CuGa2PSe2 (I-4m2) by PBEsol => formation energy from the elements -0.4 eV atom⁻¹